First-principles data

According to HSEsol, Ag₂AuNi₃Pd₃Sn₆ in R3 (biaxial ε∥ = -1%, (10-10) plane) has a volume of 17.3 Å³ per atom.
According to PBEsol, CsRb3Pd2H8 in P-4 (at 4 GPa) has a volume of 17.4 Å³ per atom.